formula; symmetry; theory; result
Au5 Pd2 Y1; No. 55; r²SCAN; electronic density of states N(EF) with SO coupling 0.27 per eV per atom
Ba1 Mn1 S2; No. 129; r²SCAN; mean combined spin moment of each Mn atom and the polarization it induces 4.79 Bohr magnetons
HfCu; P4/nmm; r²SCAN; ρλ product along the least favorable axis 18.3 ×10⁻¹⁶ Ω m²
C4H4O6Pb; P212121; r2SCAN+rVV10; energy separation ΔE to the next valence band 0.00 eV